HfNi5 (space group F-43m)
functional: PBEsol
heat of formation: -0.4 eV/atom